DFT results

Calculations on the reaction SiH3Cl* → SiH2Cl* + H* on Si-terminated hexagonal MoSi2(10-11) with harmonic transition-state theory on r²SCAN+rVV10//rev-vdW-DF2 (remark: the same calculation in rev-vdW-DF2 missed its lab check on barriers; the saddle is mainly another motion than the bond's breaking; further bonds break past the saddle) yield a log10 of the forward rate constant in s⁻¹ (200 °C) of 9.6, a log10 of the forward rate constant in s⁻¹ (300 °C) of 10.0, a log10 of the forward rate constant in s⁻¹ (400 °C) of 10.3 and a log10 of the reaction probability per collision from the gas (300 °C) of -2.2.